First-principles data

chalcopyrite MgSiP₂, Al atom occupying a Si lattice site, Δμ at the growth limit of lowest defect ΔH_f by r2SCAN with HSE06 band edges (remark: further charges may be stable) -> defect formation energy with E_F halfway between the VBM and CBM 0.75 eV